Computed values

When a 5-layer stack of MoS2 in AbA CaC AcA CbC BcB stacking (sites lettered from the bottom, anions in capitals) is calculated with r2SCAN+rVV10 (remark: not checked against measurements), the VBM at Γ relative to the vacuum level above is -5.557 eV, the VBM weight on layer 1 from the bottom is 4 %, the VBM weight on layer 2 from the bottom is 18 %, the VBM weight on layer 3 from the bottom is 34 %, the VBM weight on layer 4 from the bottom is 35 % and the VBM weight on layer 5 from the bottom is 9 %. When 2D NbOCl$_2$ (monolayer, NbOI$_2$ prototype) (under +2% biaxial strain, relaxed from a polar initial structure) is calculated with r2SCAN+rVV10 (remark: not checked against measurements), the valence band maximum relative to the vacuum above (at X) is -6.197 eV and the E$_{CBM}$(Y) − E$_{vac}$ (top side) is -5.000 eV. We ran rev-vdW-DF2 on a parallel bilayer of BN in Ab Bc stacking (at +4% biaxial strain, sites lettered from the bottom, anions in capitals) (remark: not checked against measurements) and found that its valence-band maximum (VBM) vs. vacuum above the slab is -6.016 eV and its E$_{CBM}$ − E$_{vac}$ (top side) is -1.812 eV. We ran HSE06 on r2SCAN+rVV10 geometries on a Janus MoSSe monolayer (S-Mo-Se, Se facing up) on a single WSe$_2$ layer in AbA CbC registry (stacking notation starts at the bottom, capitals mark anions, common in-plane lattice imposed on the layers) (remark: not checked against measurements) and found that its K-point valence band edge referenced to the upper vacuum level is -4.759 eV, its VBM weight on layer 1 from the bottom is 100 %, its VBM weight on layer 2 from the bottom is 0.00 %, its E$_{CBM}$(K) − E$_{vac}$ (top side) is -3.819 eV, its fraction of the CBM probability density in layer 1 from the bottom is 0.00 % and its fraction of the CBM probability density in layer 2 from the bottom is 100 %. When a 3-layer stack of GaS in AbbA CaaC AccA stacking (sites lettered from the bottom, anions in capitals) is calculated with LDA (remark: not checked against measurements), the valence-band maximum (VBM) vs. vacuum above the slab is -5.897 eV and the E$_{CBM}$ − E$_{vac}$ (top side) is -4.172 eV. When an antiparallel bilayer of MoSi2N4 in AbBcBbA BaAcAaB stacking (sites labeled bottom to top, uppercase for anions and lowercase for cations) is calculated with optB86b-vdW (remark: not checked against measurements), the valence-band maximum (VBM) vs. vacuum above the slab is -5.489 eV and the E$_{CBM}$ − E$_{vac}$ (top side) is -3.790 eV. We ran rev-vdW-DF2 on an antiparallel bilayer of ZrS2 on H-MoTe2 in AbA CbA stacking (stacking notation starts at the bottom, capitals mark anions, common in-plane lattice imposed on the layers) (remark: not checked against measurements; rough, as the gap is nearly or fully closed) and found that its valence-band maximum (VBM) vs. vacuum above the slab is -5.626 eV and its E$_{CBM}$ − E$_{vac}$ (top side) is -5.613 eV. When a 4-layer stack of InSe in AbbA BaaB AccA CaaC stacking (sites labeled bottom to top, uppercase for anions and lowercase for cations) is calculated with LDA (remark: not checked against measurements), the valence-band maximum (VBM) vs. vacuum above the slab is -5.573 eV and the E$_{CBM}$ − E$_{vac}$ (top side) is -4.875 eV. When a vdW stack of 4 WS$_2$ monolayers in AbA/BcB/AbA/BaB registry (sites labeled bottom to top, uppercase for anions and lowercase for cations) is calculated with HSE06 on r2SCAN+rVV10 geometries (remark: not checked against measurements), the VBM at Γ relative to the vacuum level above is -5.532 eV, the VBM weight on layer 1 from the bottom is 12 %, the VBM weight on layer 2 from the bottom is 45 %, the VBM weight on layer 3 from the bottom is 35 %, the VBM weight on layer 4 from the bottom is 7 % and the E$_{CBM}$(K) − E$_{vac}$ (top side) is -3.805 eV. When a 180°-twisted ZrSe$_2$ bilayer with AbC AcB stacking (under 1 GPa of vertical compressive stress, atomic planes lettered upward, capitals mark anions) is calculated with r2SCAN+rVV10 (remark: not checked against measurements), the VBM at Γ relative to the vacuum level above is -5.924 eV, the VBM weight on layer 1 from the bottom is 74 %, the VBM weight on layer 2 from the bottom is 26 %, the CBM energy at the M point referenced to the top-surface vacuum level is -5.154 eV, the fraction of the CBM probability density in layer 1 from the bottom is 3 % and the fraction of the CBM probability density in layer 2 from the bottom is 97 %. We ran rev-vdW-DF2 on a parallel bilayer of MgCl2 on H-MoTe2 in AbA BcA stacking (stacking notation starts at the bottom, capitals mark anions, common in-plane lattice imposed on the layers) (remark: not checked against measurements) and found that its valence-band maximum (VBM) vs. vacuum above the slab is -4.957 eV and its E$_{CBM}$ − E$_{vac}$ (top side) is -3.888 eV. We ran r2SCAN+rVV10 on MoSe$_2$ (5 ML, layer sequence AbA CaC AbA CaC AbA) (sites labeled bottom to top, uppercase for anions and lowercase for cations) (remark: not checked against measurements) and found that its VBM at Γ relative to the vacuum level above is -5.251 eV, its VBM weight on layer 1 from the bottom is 5 %, its VBM weight on layer 2 from the bottom is 24 %, its VBM weight on layer 3 from the bottom is 41 %, its VBM weight on layer 4 from the bottom is 24 % and its VBM weight on layer 5 from the bottom is 5 %. We ran optB86b-vdW on a Janus WSSe monolayer (Se-W-S, S facing up) on a single WSe$_2$ layer in AbA CbC registry (stacking notation starts at the bottom, capitals mark anions, common in-plane lattice imposed on the layers) (remark: not checked against measurements) and found that its valence-band maximum (VBM) vs. vacuum above the slab is -5.870 eV and its E$_{CBM}$ − E$_{vac}$ (top side) is -4.464 eV. We ran rev-vdW-DF2 with spin-orbit coupling on a 5-layer stack of WSe2 in AbA BcB CaC AbA BaB stacking (sites labeled bottom to top, uppercase for anions and lowercase for cations) (remark: not checked against measurements) and found that its VBM at Γ relative to the vacuum level above is -5.071 eV, its VBM weight on layer 1 from the bottom is 1 %, its VBM weight on layer 2 from the bottom is 8 %, its VBM weight on layer 3 from the bottom is 32 %, its VBM weight on layer 4 from the bottom is 46 % and its VBM weight on layer 5 from the bottom is 13 %. We ran rev-vdW-DF2 with spin-orbit coupling on monolayer MoS2 on a polar monolayer of CuGaP2Se6 (2×2 on 1×1 cells, the polar layer strained to fit, the polar layer's dipole towards MoS2, which lies on its side with the Cu) (remark: not checked against measurements) and found that its valence band maximum relative to the vacuum above (at Γ in the supercell's folded zone) is -5.644 eV, its VBM weight on layer 1 from the bottom is 99 %, its VBM weight on layer 2 from the bottom is 1 %, its conduction band minimum at the supercell Γ point relative to the vacuum level above is -4.742 eV, its fraction of the CBM probability density in layer 1 from the bottom is 93 % and its fraction of the CBM probability density in layer 2 from the bottom is 7 %. We ran rev-vdW-DF2 on single-layer MoSe$_2$ capped with one H-WSTe layer (Te-W-S, S outermost) in AbA-CaC stacking order (stacking notation starts at the bottom, capitals mark anions, common in-plane lattice imposed on the layers) (remark: not checked against measurements) and found that its valence-band maximum (VBM) vs. vacuum above the slab is -6.001 eV and its E$_{CBM}$ − E$_{vac}$ (top side) is -5.326 eV. When Ga$_2$S$_3$ (monolayer, structure type α-In$_2$Se$_3$) (biaxial strain ε = -2%, relaxation started from a polar configuration, tetrahedrally coordinated metal below and octahedrally coordinated metal above) is calculated with HSE06 on r2SCAN+rVV10 geometries (remark: not checked against measurements), the VBM with respect to the top-side vacuum level (at 0.27 of the way from Γ to M) is -7.359 eV and the CBM energy at the M point referenced to the top-surface vacuum level is -4.695 eV. When a 3-layer stack of WSi2N4 in AbBcBbA CaAbAaC AcCbCcA stacking (sites labeled bottom to top, uppercase for anions and lowercase for cations) is calculated with HSE06 on r2SCAN+rVV10 geometries (remark: not checked against measurements), the VBM at Γ relative to the vacuum level above is -5.505 eV, the VBM weight on layer 1 from the bottom is 3 %, the VBM weight on layer 2 from the bottom is 59 %, the VBM weight on layer 3 from the bottom is 39 %, the E$_{CBM}$(K) − E$_{vac}$ (top side) is -2.954 eV and the fraction of the CBM probability density in layer 1 from the bottom is 100 %. When 3-layer H-MoTe$_2$ with AbA BaB AbA stacking (sites labeled bottom to top, uppercase for anions and lowercase for cations) is calculated with rev-vdW-DF2 (remark: not checked against measurements), the valence-band maximum (VBM) vs. vacuum above the slab is -4.998 eV and the E$_{CBM}$ − E$_{vac}$ (top side) is -4.150 eV. We ran HSE06 on r2SCAN+rVV10 geometries on single-layer HfSe$_2$ stacked on polar single-layer In$_2$S$_3$ with the α-In$_2$Se$_3$ structure (1×1-on-1×1 interface, polar layer strained to the common lattice, its dipole oriented away from the HfSe$_2$ adjoining its hexacoordinate side) (remark: not checked against measurements) and found that its VBM at Γ relative to the vacuum level above is -6.104 eV, its VBM weight on layer 1 from the bottom is 0.00 %, its VBM weight on layer 2 from the bottom is 100 %, its zone-center conduction-band minimum (CBM) measured from the upper-surface vacuum level is -5.354 eV, its fraction of the CBM probability density in layer 1 from the bottom is 97 % and its fraction of the CBM probability density in layer 2 from the bottom is 3 %. When single-layer GaS stacked on polar single-layer Ga$_2$S$_3$ with the α-In$_2$Se$_3$ structure (1×1-on-1×1 interface, polar layer strained to the common lattice, its dipole oriented away from the GaS adjoining its hexacoordinate side) is calculated with r2SCAN+rVV10 (remark: not checked against measurements), the valence-band maximum (VBM) energy referenced to the upper vacuum level, at a fraction 0.25 of the path from Γ to K is -6.399 eV, the VBM weight on layer 1 from the bottom is 8 %, the VBM weight on layer 2 from the bottom is 92 %, the CBM energy at the M point referenced to the top-surface vacuum level is -4.944 eV, the fraction of the CBM probability density in layer 1 from the bottom is 98 % and the fraction of the CBM probability density in layer 2 from the bottom is 2 %. We ran HSE06 on r2SCAN+rVV10 geometries on a parallel bilayer of Bi2Se3 on InSe in AbbA BcAbC stacking (stacking notation starts at the bottom, capitals mark anions, common in-plane lattice imposed on the layers) (remark: not checked against measurements) and found that its valence-band maximum (VBM) energy referenced to the upper vacuum level, at a fraction 0.12 of the path from Γ to K is -6.039 eV, its VBM weight on layer 1 from the bottom is 54 %, its VBM weight on layer 2 from the bottom is 46 %, its zone-center conduction-band minimum (CBM) measured from the upper-surface vacuum level is -4.744 eV, its fraction of the CBM probability density in layer 1 from the bottom is 6 % and its fraction of the CBM probability density in layer 2 from the bottom is 94 %. When trilayer MoS$_2$–WS$_2$–MoS$_2$ stacked AbA–BcB–CaC from the bottom up (stacking notation starts at the bottom, capitals mark anions, common in-plane lattice imposed on the layers) is calculated with optB86b-vdW (remark: not checked against measurements), the valence-band maximum (VBM) vs. vacuum above the slab is -5.532 eV and the E$_{CBM}$ − E$_{vac}$ (top side) is -4.480 eV. We ran HSE06 on r2SCAN+rVV10 geometries on a 180°-twisted PtSe$_2$ bilayer with AbC AcB stacking (under 2 GPa of vertical compressive stress, atomic planes lettered upward, capitals mark anions) (remark: not checked against measurements) and found that its valence-band maximum (VBM) energy referenced to the upper vacuum level, at a fraction 0.21 of the path from Γ to K is -5.349 eV, its VBM weight on layer 1 from the bottom is 52 %, its VBM weight on layer 2 from the bottom is 48 %, its CBM energy vs. the upper vacuum level (at 0.50 of Γ→M) is -4.334 eV, its fraction of the CBM probability density in layer 1 from the bottom is 45 % and its fraction of the CBM probability density in layer 2 from the bottom is 55 %. When single-layer WSe$_2$ stacked on polar single-layer In$_2$S$_3$ with the α-In$_2$Se$_3$ structure (30°-twisted 2×2-on-√3×√3 heterostructure, misfit strain in the polar layer, its tetrahedral side in contact, its dipole directed toward WSe$_2$) is calculated with rev-vdW-DF2 with spin-orbit coupling (remark: not checked against measurements), the valence band maximum relative to the vacuum above (at K in the supercell's folded zone) is -5.089 eV, the VBM weight on layer 1 from the bottom is 0.00 %, the VBM weight on layer 2 from the bottom is 100 %, the conduction band minimum at the supercell Γ point relative to the vacuum level above is -4.299 eV, the fraction of the CBM probability density in layer 1 from the bottom is 90 % and the fraction of the CBM probability density in layer 2 from the bottom is 10 %. We ran HSE06 on r2SCAN+rVV10 geometries on single-layer SnSe$_2$ stacked on polar single-layer In$_2$S$_3$ with the α-In$_2$Se$_3$ structure (1×1-on-1×1 interface, polar layer strained to the common lattice, its dipole oriented away from the SnSe$_2$ adjoining its hexacoordinate side) (remark: not checked against measurements) and found that its VBM with respect to the top-side vacuum level (at 0.25 of the way from Γ to M) is -6.546 eV, its VBM weight on layer 1 from the bottom is 0.00 %, its VBM weight on layer 2 from the bottom is 100 %, its zone-center conduction-band minimum (CBM) measured from the upper-surface vacuum level is -5.525 eV, its fraction of the CBM probability density in layer 1 from the bottom is 96 % and its fraction of the CBM probability density in layer 2 from the bottom is 4 %. When a WSe$_2$/MoSe$_2$/WSe$_2$ sandwich structure in the AbA/BcB/CbC configuration (bottom/middle/top) (stacking notation starts at the bottom, capitals mark anions, common in-plane lattice imposed on the layers) is calculated with HSE06 on r2SCAN+rVV10 geometries (remark: not checked against measurements), the VBM at Γ relative to the vacuum level above is -5.404 eV, the VBM weight on layer 1 from the bottom is 21 %, the VBM weight on layer 2 from the bottom is 51 %, the VBM weight on layer 3 from the bottom is 28 %, the E$_{CBM}$(K) − E$_{vac}$ (top side) is -3.793 eV and the fraction of the CBM probability density in layer 1 from the bottom is 0.00 %. When monolayer MoSe2 on a polar monolayer of α-In2Se3-type In2S3 (2×2 on √3×√3 cells, rotated by 30°, the polar layer strained to fit, the polar layer's dipole away from MoSe2, which lies on its sixfold side) is calculated with rev-vdW-DF2 (remark: not checked against measurements; rough, as the gap is nearly or fully closed), the valence-band maximum (VBM) vs. vacuum above the slab is -5.538 eV and the E$_{CBM}$ − E$_{vac}$ (top side) is -5.512 eV. We ran r2SCAN+rVV10 on a PtS$_2$ monolayer on a polar single-layer α-In$_2$Se$_3$ substrate (2×2 top layer, 30° interlayer rotation, √3×√3 polar bottom layer strained to fit, its intrinsic dipole pointing away from PtS$_2$ above its sixfold side) (remark: not checked against measurements) and found that its valence band maximum relative to the vacuum above (at 0.67 of the way from Γ to M in the supercell's folded zone) is -6.527 eV, its VBM weight on layer 1 from the bottom is 22 %, its VBM weight on layer 2 from the bottom is 78 %, its conduction band minimum at the supercell Γ point relative to the vacuum level above is -5.590 eV, its fraction of the CBM probability density in layer 1 from the bottom is 97 % and its fraction of the CBM probability density in layer 2 from the bottom is 3 %. When a stack of α-In2Se3-type Ga2Se3 (fourfold side up), α-In2Se3-type Ga2Se3 (fourfold side up) and α-In2Se3-type Ga2Se3 (fourfold side down) (bottom to top) in AcBbA BaCcB CaAbC stacking (sites labeled bottom to top, uppercase for anions and lowercase for cations) is calculated with optB86b-vdW (remark: not checked against measurements; rough, as the gap is nearly or fully closed), the valence-band maximum (VBM) vs. vacuum above the slab is -5.438 eV and the E$_{CBM}$ − E$_{vac}$ (top side) is -5.447 eV. We ran HSE06 on r2SCAN+rVV10 geometries on a 5-layer stack of GaSe in AbbA BccB AbbA BccB AbbA stacking (sites labeled bottom to top, uppercase for anions and lowercase for cations) (remark: not checked against measurements) and found that its VBM at Γ relative to the vacuum level above is -5.661 eV, its VBM weight on layer 1 from the bottom is 8 %, its VBM weight on layer 2 from the bottom is 25 %, its VBM weight on layer 3 from the bottom is 33 %, its VBM weight on layer 4 from the bottom is 25 % and its VBM weight on layer 5 from the bottom is 8 %. When an antiparallel bilayer of WSi2N4 on MoSi2N4 in AbBcBbA BaAcAaB stacking (stacking notation starts at the bottom, capitals mark anions, common in-plane lattice imposed on the layers) is calculated with HSE06 on r2SCAN+rVV10 geometries (remark: not checked against measurements), the VBM at Γ relative to the vacuum level above is -5.561 eV, the VBM weight on layer 1 from the bottom is 3 %, the VBM weight on layer 2 from the bottom is 97 %, the E$_{CBM}$(K) − E$_{vac}$ (top side) is -3.501 eV, the fraction of the CBM probability density in layer 1 from the bottom is 100 % and the fraction of the CBM probability density in layer 2 from the bottom is 0.00 %.